DFT results

| compound | space group | case | theory | remark | result |
|---|---|---|---|---|---|
| the reaction Ti(CH3)Cl3* + SiH3* → Ti(CH3)Cl2* + SiH3Cl* on Si-terminated C49-TiSi2(021) (axes a < c < b) | - | - | r2SCAN+rVV10//rev-vdW-DF2 | this method puts whole depositions too far uphill; the surface itself rearranges | reaction energy (each species adsorbed separately) -0.16 eV |
| short-circuited Ag(111)/Hf0.5Zr0.5O2(001)/Ag(111) capacitor with a polar Pca2_1 film | - | 8 cation planes thick, ordered alloy, fcc Ag strained to fit the film, abrupt single-domain model, polarization counted from cubic fluorite | PBEsol with a finer k-mesh on r2SCAN+rVV10 geometries | the same calculation in HSE06 missed its lab check | electron barrier (interface that the polarization points away from) 1.65 eV; electron barrier (interface that the polarization points toward) 1.80 eV; hole barrier (interface that the polarization points away from) 2.39 eV; hole barrier (interface that the polarization points toward) 2.24 eV |
| isolated As⁰–Ir⁰ atom pair | - | lowest electronic state found, relative to the separate atoms | scalar-relativistic ωB97M-V | not checked against measurements | interaction energy (0.35 Å apart) 8718.5 eV; interaction energy (0.4 Å apart) 5963.6 eV; interaction energy (0.45 Å apart) 4208.1 eV; interaction energy (0.5 Å apart) 3014.1 eV; interaction energy (0.6 Å apart) 1574.3 eV; interaction energy (0.7 Å apart) 875.3 eV |
| ruthenium monoaluminide | Pm-3m | Zn dissolved, rich limits set by the pure elements or spontaneous vacancies, ignoring other compounds | RPBE on r2SCAN geometries | the same calculation in r2SCAN missed its lab check; this route is in doubt | equilibrium activation energy of diffusion by Ru vacancies, from its most stable site (Ru-rich) 3.69 eV; equilibrium activation energy of diffusion by Al vacancies, from its most stable site (Ru-rich) 5.08 eV; equilibrium activation energy of diffusion by Ru vacancies, from its most stable site (Al-rich) 2.36 eV; equilibrium activation energy of diffusion by Al vacancies, from its most stable site (Al-rich) 8.83 eV |
| PCl3/Ge(100)-p(2×2), clean surface with buckled dimers | - | coverage 0.78 per nm², reacted: split into PCl2 (on Ge) and Cl (on Ge), 1 P-Cl bond opened | ωB97M-V//r2SCAN+rVV10 | the same calculation in r2SCAN+rVV10 missed its lab check; other products may be lower | reactive adsorption energy from the gas (negative if exothermic) -2.55 eV |
| unsupported 8-cation-layer (101) slab cleaved from ferroelectric o-Hf0.5Zr0.5O2 (Pca21) | - | polar axis c, Hf and Zr in alternate planes, with 2 H2O taken up on each face per 37 Å² cell | one-shot HSE06 on r2SCAN+rVV10 orbitals and geometries | not checked against measurements; it may have no barrier to the lower form; sensitive to the arrangement of H; only metastable; the k-mesh can miss a band edge | ionisation energy (polarization's positive face) 4.98 eV; ionisation energy (polarization's negative face) 7.97 eV; electron affinity (polarization's positive face) 0.65 eV; electron affinity (polarization's negative face) 3.64 eV; theoretical band gap (counting any surface states) 4.33 eV |
| gas-phase DI process e⁻ + HfF3(OH) → 2e⁻ + HfF3⁺ + OH | - | - | r2SCAN-D4//ωB97X-D3(BJ) | not checked against measurements | thermochemical threshold energy at 0 K 13.70 eV |
| a shorted capacitor of wurtzite GaN (0001) between Mo-ended MoN(0001) electrodes | - | 8 cation planes thick, NiAs-type MoN strained to fit the film, single domain, at the interface that the polarization points away from | r2SCAN+rVV10 | not checked against measurements; an interface reacted | distance from the film's outermost cations to the electrode's first plane 2.65 Å; buckling of the electrode's first plane 0.01 Å; Bader charge of the nearer half of the electrode 4.64 e/nm²; mean Bader charge of the film's outermost N -1.58 e; greatest height of the film's N beyond its outermost cations 0.83 Å |